We ran GGA-PBEsol on orthorhombic ordered Si₀.₅Ge₀.₅O₂ (010) in Cmmm (12.3 Å film) and found that its ionisation energy is 7.8 eV.
When a thin film exposing the (110) face of lithium chloride (about 12 Å thick, with Ag for the outermost Li) is calculated with PBEsol+D3(BJ), the ionisation energy is 5.8 eV.